Calculated properties

When the neutral H$_\text{i}$ defect in RuAgBi$_2$O$_6$ (R3) (30-atom supercell, referenced to the pure elements) is calculated with DFT-HSE06 (remark: doubtful: it includes the strain energy of another functional's geometry), the ΔE$_f$ is -0.89 eV.
We ran DFT (LDA) on a ScPdAuZn(110) slab (F-43m) (6.8 Å thick layer) (remark: doubtful: it includes the strain energy of another functional's geometry) and found that its surface formation energy is 1.67 J/m2.
When the (110) surface of ScPtNiSn (F-43m) (6.8 Å film) is calculated with DFT-PBEsol, the E$_{vac}$ − E$_F$ is 4.04 eV.
When a neutral C interstitial in Y3IrAl3SnGe (P3) (27-atom cell, from the pure elements) is calculated with DFT-PBEsol, the ΔE$_f$ is 1.46 eV.